Simulation summary

Compound; Space group; System; Functional; Remark; Result
gas-phase reaction Zn(C2H5)(dmap) → Zn(C2H5) + dmap; -; dmap: 1-dimethylamino-2-propoxide; r2SCAN+rVV10//PBE0-D3(BJ); not checked against measurements; ΔH_r(T = 298 K) 371.2 kJ/mol
clean Ru(0001) surface; -; "(1,3-cyclohexadiene)(p-cymene)ruthenium adsorbed on a full inhibitor layer of butanethiol (bound by BuSH → C4H9S* + ½ H2; 5.7 per nm²), 1.57 nm² of surface per supercell"; transition-state theory on r2SCAN+rVV10; "not checked against measurements; with estimated vibrations"; log10(k_des/s⁻¹) for molecular desorption at 150 °C 12.3
Si2ON2; Cmc21; interstitial Ti; HSE06 hybrid DFT; -; "d_min(Ti–O), q = +3 2.06 Å; d_min(Ti–O), q = +2 2.17 Å; d_min(Ti–O), q = +1 2.24 Å; d_min(Ti–N), q = 0 2.19 Å; d_min(Ti–N), q = -1 2.27 Å; d_min(Ti–O), q = -2 1.78 Å"
pyridine adsorbed on bare θ-TaN(0001), ending in Ta; -; undissociated, 1.12 molecules/nm²; r2SCAN+rVV10; the surface is metastable, as it has a lower form; "net QTAIM charge of the adsorbate -2.79 e; ΔWF on adsorption -1.52 eV"
gaseous GaCl3(PMe3); -; name: trichloro(trimethylphosphine)gallium; binary-encounter-Bethe (BEB) theory on Hartree-Fock orbitals with an ωB97M-V threshold; not checked against measurements; "10 eV total electron ionisation (EI) cross-section 0.00927 Å²; 12 eV total electron ionisation (EI) cross-section 0.396 Å²; 15 eV total electron ionisation (EI) cross-section 2.81 Å²; 20 eV total electron ionisation (EI) cross-section 8.03 Å²; 30 eV total electron ionisation (EI) cross-section 15.6 Å²; 50 eV total electron ionisation (EI) cross-section 21.8 Å²"
the gas-phase dissociative electron attachment e⁻ + Si(NHtBu) → Si + NHtBu⁻; -; -; r2SCAN-D4//ωB97X-D3(BJ); not checked against measurements; thermochemical onset at 0 K 3.44 eV
wurtzite GaN; P63mc; Ag on Ga's site, charge -2; DFT (PBEsol); -; "shortest Ag–N interatomic distance 2.19 Å; spring constant for stretching between silver and the closest nitrogen atom 5.0 eV/Å²; distance from Ag to each of its 2nd to 4th closest N neighbours 2.22 Å; Ag–N stretching force constant for the 2nd to 4th nearest N atoms 4.7 eV/Å²"
gas-phase dissociation MoCp(NO) → Mo(NO) + Cp; -; -; ωB97M-V//ωB97X-D3(BJ); "not checked against measurements; a ground state's spin is unsure; spin-contaminated"; BDE at 0 K 3.63 eV
Ti adatom on suspended graphene with a double vacancy in which 4 of the edge carbons are substituted by O; -; -; r2SCAN+rVV10; "this method missed its lab check; a lower state that displaces an atom of the sheet isn't counted"; "E_ads at the most favorable site, referenced to the isolated atom, positive for binding 4.22 eV; E_f at the lowest-energy site (μ_Ti = bulk Ti) 0.65 eV; lowest-energy-site energy with respect to an adatom on the pristine monolayer -2.72 eV"
(Al + F)-doped rutile TiO2 (8-f.u. cell, 1 Ti replaced with Al, 1 O replaced with F); -; (110) layer lattice-matched by strain to SnO2, lowest in energy of the arrangements tried, space group P1, parent rutile cell axes with a ≤ b; DFT (PBEsol); "not checked against measurements; the cell is polar, so this may be a frozen ferroelectric's response; undoped rutile TiO2 comes out much too soft; includes local shifts around the defects"; ionic contribution to the polarization based on formal charges 19.5 μC cm⁻²
reaction Cu(hfac)* + H* → Cu* + Hhfac* on Cu(111); -; Hhfac: hexafluoroacetylacetone (enol), hfac: hexafluoroacetylacetonate; optB88-vdW//rev-vdW-DF2; "the same calculation in rev-vdW-DF2 missed its lab check; the saddle has no imaginary mode on a rigid slab; the saddle is only one stage's, and another may be higher; DFT didn't follow the whole path"; activation barrier with respect to the separately adsorbed reactants 1.15 eV
gaseous Si(nBu)Cl3; -; name: butyltrichlorosilane; ωB97M-V//ωB97X-D3(BJ); -; "C 2p contribution to the orbital from which the electron is removed in vertical ionisation 57 %; Cl 3p contribution to the orbital from which the electron is removed in vertical ionisation 29 %; H 1s contribution to the orbital from which the electron is removed in vertical ionisation 6 %; r_rms of the orbital vacated on vertical ionisation 2.5 Å"